Calculated properties

| crystal | space group | method | result |
|---|---|---|---|
| P3N3Cl3F3 | Cmc21 | r2SCAN+rVV10 | C11 22.9 GPa; C12 10.4 GPa; C13 4.7 GPa; C22 18.8 GPa; C23 3.3 GPa; C33 24.4 GPa |
| Co2Sn3Te3 | R-3 | DFT-r2SCAN | occupation n_3d per Co atom 8.0; occupied Co 3d band centre relative to the VBM -1.46 eV; occupation n_5s per Sn atom 1.6; occupied Sn 5s band centre relative to the VBM -6.85 eV; occupation n_5p per Sn atom 2.4; occupied Sn 5p band centre relative to the VBM -3.05 eV |
| CuSn2 | Pnma | DFT-r2SCAN | DOS at the Fermi level 0.37 per eV per atom |
| Y4ScIr5 | P4/mmm | DFT-r2SCAN | ε2^inter(3 eV) 7.3; ε2^inter(5 eV) 13 |